gallium nitride, (Fe(Ga) + Li(Ga)) complex, charge -1, spin 3, about Cs symmetry, nucleus: Fe with 4 N at 1.88 to 2.00 Å, part of the defect and with the most spin by HSE06 hybrid DFT (remark: transition-metal guests' couplings missed their lab check; a state with opposed spins is lower; not HSE06's ground state; the orbital term is left out, and may be large) -> principal component of the ⁵⁷Fe hyperfine tensor (smallest in absolute value) -11.9 MHz, intermediate-magnitude eigenvalue of the iron-57 hyperfine A-tensor -12.1 MHz, ⁵⁷Fe hyperfine A-tensor principal value (largest in magnitude) -12.4 MHz, core-electron contribution to the iron-57 contact hyperfine constant -22.6 MHz